First-principles data

1. pristine TiN(100), reaction GaCl3 → GaCl2* + Cl* at a full inhibitor layer of butanethiol (bound by BuSH → C4H9S* + ½ H2; 5.6 per nm²), less one molecule per cell,, 1.78 nm² surface unit cell: optB88-vdW//r2SCAN+rVV10 (remark: not checked against measurements; other bonds change too; the reference layer relaxed to a lower form) reaction energy to the adsorbed products, relative to the separated reactants -1.69 eV
2. bare Ru(0001) surface, reaction [C8H17S]* + HfCp(NMe2)3 → NMe2* + [C8H17S]Hf(C5H5)(NMe2)2 (HfCp(NMe2)3 = (cyclopentadienyl)tris(dimethylamido)hafnium) at a full inhibitor layer of 1-octanethiol (bound by OctSH → C8H17S* + ½ H2; 5.7 per nm²), less one molecule per cell,, surface cell area 1.57 nm², p = 10 Pa: transition-state theory on optB88-vdW//r2SCAN+rVV10 (remark: not checked against measurements; from a constrained structure, not a true saddle; the reference layer relaxed to a lower form; with estimated vibrations) decadic logarithm of the rate coefficient in s⁻¹ for reaction out of the adsorbed state at 250 °C -47.7